First-principles data

Mo(PhEt)2 adsorbed on Mo(110) precovered with 9.1 CO per nm², 1.75 nm² cell, PhEt: ethylbenzene; r2SCAN+rVV10//rev-vdW-DF2 (remark: the same calculation in rev-vdW-DF2 missed its lab check on clean surfaces; includes a transfer of charge that depends on the cell, and is probably overstated); energy of adsorption (negative = exothermic) -2.38 eV
Cu(acac)2 adsorbed on Al/Cu-terminated η2-CuAl(001) (axes b < c < a), acac: acetylacetonate; optB88-vdW//rev-vdW-DF2 (remark: the same calculation in rev-vdW-DF2 missed its lab check); energy of adsorption (negative = exothermic) -4.70 eV; ΔE_form (ref. Cu(s), CH4(g), H2O(g), H2(g)) 6.82 eV
NO adsorbed on Ru(0001) precovered with 0.6 cymene per nm², 1.59 nm² cell, cymene: p-cymene; optB88-vdW//rev-vdW-DF2 (remark: the same calculation in rev-vdW-DF2 missed its lab check on clean surfaces); energy of adsorption (negative = exothermic) -2.93 eV
Pt(MeCp)Me3 adsorbed on fluorinated rutile TiO2(110), with 5.2 terminal F and 5.2 bridging F per nm², not dissociated, surface concentration 0.87E14 cm-2; RPBE-D3//r2SCAN+rVV10 (remark: not checked against measurements; its spin isn't that in which it was relaxed; the gap nearly closes, so it's sensitive to the cell and method; depends on the slab's thickness; the surface is metastable, as it has a lower form); adsorption energy, defined as E(adsorbate/surface) − E(surface) − E(free adsorbate) -0.89 eV